DFT results

compound	symmetry	system	theory	remark	result
Ta3Nb2VN6	P3	neutral Nb vacancy (3-fold site), 36-atom cell	PBE	-	DOS within ~0.4 eV of EF 0.254 states/eV per atom
Si2GeN4	P2_1/m, No. 11	-	MACE-MPA-0 (machine-learned potential)	-	volume 11.2 Å^3/atom
fcc palladium	-	(111) face, 4.5 Å thick	PBEsol	-	mean nearest-neighbour distance 2.744 Å; extent of the slab's atomic coordinates along the surface normal 2.255 Å; shortest interatomic contact 2.744 Å
TiTa	Cmmm, No. 65	(010) face, 4.6 Å thick	PBEsol	doubtful: it includes the strain energy of another functional's geometry	specific surface energy 2.24 J/m2
Zr3CN2	I4/mmm, No. 139	(001) face, 20.8 Å thick	PBE	doubtful: it includes the strain energy of another functional's geometry	specific surface energy 1.11 J/m2
SrGaAl	-	slab model of the (11-20) surface, ~11 Å thick	PBE	-	DOS within ~0.2 eV of EF 0.893 states/eV per atom
CsCrCl3	C2/m	(010) surface, 7.1 Å film	PBEsol	not the ground state	mean nearest-neighbour distance 2.562 Å; extent of the slab's atomic coordinates along the surface normal 6.501 Å; shortest interatomic contact 2.349 Å
magnesium germanium nitride	P3m1, No. 156	-	PBEsol	-	volume 12.0 Å^3/atom
HfTiO4	I41/amd	(110) surface, 4.8 Å film	LDA	-	ionization energy 7.69 eV
B2 TiFe	-	-	r2SCAN+rVV10	-	DOS within ~0.2 eV of EF 0.202 states/eV per atom; ⟨vF⟩ 5.309 10⁵ m/s
tolbachite (copper(II) chloride)	-	two-dimensional crystal, 2L	rSCAN	-	ionization energy 7.15 eV
TiNbRu2	P4/mmm	-	PET-OMat-S (machine-learned potential)	-	elastic stiffness constant C44 83.65 GPa
ordered Ga0.625Al0.375As	P3m1, No. 156	Si_Ga (site 5 of 5), 1-in-15 replacement	PET-OMAD-S (machine-learned potential)	-	substitution energy E_sub 0.74 eV
SrPtIn2	Cmcm	(001) surface, 4.0 Å film	PBEsol	doubtful	DOS within ~0.2 eV of EF 1.135 states/eV per atom
InAlCO	P3m1, No. 156	Cd_In, 1-in-9 replacement	PBEsol	doubtful	DOS within ~0.4 eV of EF 0.157 states/eV per atom
PtNi3Al4	Cmmm, No. 65	(100) face, 11.6 Å thick	PBEsol	-	specific surface energy 2.35 J/m2